Simulation summary

| crystal | space group | system | functional | remark | result |
|---|---|---|---|---|---|
| Ti2Pt2Se7Te | Pm | neutral point defect V_Se (site 6 of 7), 24-atom simulation cell | r2SCAN+rVV10 | - | density of electronic states g(E) within roughly 0.4 eV on either side of the Fermi level 0.392 states/eV per atom |
| Ti8AlS9 | R3m | close pair | GFN1-xTB (tight binding) | doubtful: it includes the strain energy of another functional's geometry | pair interaction energy (negative = attractive) 0.975 eV |
| Cr4AlGeC2 | P-6m2 | (11-20)-oriented surface, slab thickness = 4.3 Å | DFT-PBEsol | - | surface energy per unit area 2.7 J m⁻² |
| tungsten tin sulfide WSnS4 | Pmmn | 2D sheet, 2 ML | optB86b-vdW | - | density of electronic states g(E) within roughly 0.2 eV on either side of the Fermi level 0.335 states/eV per atom |
| sodium mercury bromide Na2HgBr4 | Cmmm | neutral point defect Hg_Na, 28-atom simulation cell | rMS-RPBEl | - | net μ_spin per cell 1 Bohr magnetons; maximum local spin moment 0.396 Bohr magnetons |
| CaZrSi2O7 | C2 | B substituting for Si, 1 in 6 | PET-OMat-S (machine-learned potential) | - | substitutional energy 3.6 eV |
| Pd-Cu-Zn compound PdCu5Zn6 | C2/m | point defect Au_Zn (next to 6 Cu, 2 Pd and 4 Zn), 1 of 18 replaced | HSE12s | doubtful: it relaxed to a cell whose proportions differ from the given one's by over 8% | density of electronic states g(E) within roughly 0.4 eV on either side of the Fermi level 0.215 states/eV per atom |
| cesium gold germanide Cs3AuGe4 | Pmmn | (100)-oriented surface, slab thickness = 14.2 Å | DFT-r2SCAN | - | electron affinity 1.7 eV |
| francium silver tin fluoride FrAgSnF6 | P312 | - | DFT-PBEsol | - | bulk elastic modulus 21 GPa |
| scandium titanium copper oxide Sc11Ti2Cu13O26 | P-1 | near configuration | DFT-HSE06 | doubtful: it includes the strain energy of another functional's geometry | pair interaction energy (negative = attractive) -0.083 eV |
| BaOsFeO6 | P312 | - | DFT-PBEsol | doubtful | bulk elastic modulus 104 GPa |
| Pb4O2SBr2 | C2/m | - | DFT-PBEsol | - | formation energy -1.0 eV atom⁻¹ |